Computed values

monoclinic Ba₂CaSiO [C2/m] / DFT-r2SCAN (remark: doubtful: two programs disagree under PBEsol) / average distance between Ba and its 2 nearest neighbours: 2.710 angstrom